Simulation summary

## Si(100)-(2×1), with one Br on each dimer atom, surface Br atom (bonded to Mo of the adsorbate; 2.5 Å above the adsorbate-free surface's top heavy atom) beside reacted MoO2Cl2 (turned into BrCl2MoO2 (with Br from the slab, on Si)), coverage 0.85 per nm²
r²SCAN+rVV10 results
remark: other products may be lower
bromine–molybdenum bond distance to the adsorbate: 2.41 angstrom